formula	space group	case	functional	remark	result
Cs2NaLi3As2	Pm	Sr substituting for Na, 1 in 4	mBEEF	doubtful: it includes the strain energy of another functional's geometry	substitutional energy 0.21 eV
θ-TaN	P-6m2	Y substituting for Ta, 1 in 18	r2SCAN meta-GGA	-	substitutional energy 1.81 eV
YScCS	P63mc	(11-20) surface, 8.9 Å film	DFT (PBEsol)	-	ionization potential (IP) 3.61 eV
monoclinic GaNi₈Y₃	Cm	neutral Ga on the Y site (Ga_Y) (next to 1 Ga, 12 Ni and 3 Y), 36-atom host supercell	HISS	-	DOS within ~0.4 eV of EF 0.465 states/eV per atom
(101̄1) trigonal AgPt₂Mg₆ surface	P3̄m1	3.6 Å thick layer	r2SCAN meta-GGA	-	surface formation energy 1.02 J/m²
AlB2-type zirconium diboride	P6/mmm	P on the B site (P_B), substitution level 1/16	DFT (PBEsol)	-	DOS within ~0.4 eV of EF 0.196 states/eV per atom
rhombohedral CoCu₃	R3̄m	-	TM	-	DOS within ~0.4 eV of EF 0.715 states/eV per atom; electron spin polarization in an energy window around EF -55.48 %; maximum atom-resolved spin moment 1.592 μ_B
monoclinic Zr₈C₄O₃	C2/m	neutral missing Zr atom (v_Zr) (next to 3 C and 2 O), 30-atom host supercell	r2SCAN meta-GGA	-	DOS within ~0.4 eV of EF 0.291 states/eV per atom
tetragonal Pb₂Ru	I4/mcm	-	HSE06 hybrid DFT	-	DOS within ~0.4 eV of EF 0.551 states/eV per atom; G_VRH 45.47 GPa; VRH Young's modulus 119.1 GPa; C11 180.8 GPa; C12 77.05 GPa; C13 64.32 GPa
monoclinic Ru₂La₂CGe₂	C2/m	P on the C site (P_C), substitution level 1/4	vdW-DF3-opt1	doubtful: it includes the strain energy of another functional's geometry	substitutional energy -1.13 eV
orthorhombic CdPb₃Te₄	Cmmm	Tl on the Pb site (Tl_Pb) (site 2 of 2), substitution level 1/12	HSE06 hybrid DFT	doubtful: it includes the strain energy of another functional's geometry	substitutional energy 0.40 eV
BaGe7P12	R-3	-	SG4	-	G_VRH 35.37 GPa; VRH Young's modulus 84.18 GPa; C11 107.3 GPa; C12 20.32 GPa
Rh3CoNi3Al7	P1	neutral Ni vacancy (next to 8 Al, 2 Co and 4 Rh), 28-atom cell	OFR2	-	DOS within ~0.4 eV of EF 0.454 states/eV per atom
trigonal Al₂MgSrSi₂	P3̄m1	-	HSE06 hybrid DFT	-	theoretical band gap Eg 0.00 eV
W2B	I4/mcm	P substituting for B, 1 in 8	HSE06 hybrid DFT	-	DOS within ~0.4 eV of EF 0.418 states/eV per atom
MgGa2SnAs4	I-42m	-	SevenNet-l3i5+D3(BJ) (machine-learned potential)	-	bulk modulus B 56 GPa
orthorhombic SbVO₄	Pbcn	-	DFT (PBEsol)	-	theoretical band gap Eg 1.98 eV
(010) monoclinic ordered Mg₀.₂Cd₀.₆Hg₀.₂Te surface	Cm	9.2 Å thick layer	rMS-RPBEl	-	CBM depth below vacuum 3.67 eV
monoclinic Fe₂CsS₃	C2/m	neutral missing S atom (v_S) (6-fold site), 24-atom simulation cell, with respect to the elemental phases	HSE06 hybrid DFT	doubtful: it includes the strain energy of another functional's geometry	defect formation enthalpy ΔHf 1.69 eV
(100) tetragonal Ir₂GdSi₂ surface	I4/mmm	8.1 Å thick layer	r2SCAN meta-GGA	not the ground state	work function Φ 4.42 eV
(001) CrB-type nickel monoboride surface	-	5.9 Å thick layer	r2SCAN meta-GGA	-	mean nearest-neighbor separation 1.919 Å; film thickness measured between the outermost atomic centers 4.336 Å; minimum nearest-neighbour distance 1.782 Å
tetragonal Ag₂BeSiSe₄	I4̄	-	HSE06 hybrid DFT	-	theoretical maximum gap around the Fermi energy 2.463 eV; theoretical energy gap between occupied and unoccupied states 2.463 eV
tetragonal TaK₂Br₄I₂	I4/mmm	-	DFT (PBEsol)	-	ΔHf -1.28 eV atom⁻¹
(100) tetragonal AlHf₄P surface	I422	16.3 Å thick layer	DFT-LDA	-	DOS within ~0.2 eV of EF 0.552 states/eV per atom
(100) orthorhombic NiSrGe₂ surface	Cmmm	6.2 Å thick layer	DFT (PBEsol)	-	surface formation energy 0.99 J/m²
tetragonal ZnCa₂NSb	P4/mmm	-	DFT-LDA	-	DOS within ~0.4 eV of EF 0.124 states/eV per atom
orthorhombic SnSi₂Ge₃	Pmm2	neutral missing Ge atom (v_Ge) (site 6 of 6), 24-atom host supercell	HSE06 hybrid DFT	-	theoretical energy gap between occupied and unoccupied states 0.000 eV
Hg3Zn2Se2Te3	Cm	(010) surface, 6.5 Å film	PBEsol+D3(BJ)	doubtful: it includes the strain energy of another functional's geometry	surface formation energy 0.51 J/m²
(110) monoclinic V₅Ti surface	C2/m	14.5 Å thick layer	HSEsol	-	work function Φ 3.89 eV
(001) monoclinic potassium dithiomolybdate surface	C2/c	12.3 Å thick layer	HSEsol+SOC	-	theoretical minimum direct energy gap 3.300 eV
zirconia	-	(001) surface slab, ca. 8 Å thick, outermost oxygen exchanged for selenium	DFT-LDA	-	CBM depth below vacuum 5.33 eV
C15 Cr₂Nb	-	Pd on the Cr site (Pd_Cr), substitution level 1/16	OFR2	-	DOS within ~0.4 eV of EF 1.116 states/eV per atom